DFT results

r²SCAN predicts that the fcc Cu Σ13 (320)[001] symmetric tilt grain boundary containing Si (site of lowest segregation energy, one solute atom per 0.69 nm²) has a shortest Si-Cu distance from the solute of 2.25 angstrom, a Bader charge of the Si solute of 0.21 e and a Voronoi volume of the Si solute of 10.9 Å³. r²SCAN gives Si on the Cu site at the (112)[1-10] symmetric tilt grain boundary in θ-CuAl2 (site of lowest segregation energy, one solute atom per 0.83 nm²) a shortest Si-Cu distance from the solute of 2.37 angstrom, a shortest Si-Al distance from the solute of 2.54 angstrom, a Bader charge of the Si solute of -1.71 e and a Voronoi volume of the Si solute of 14.6 Å³.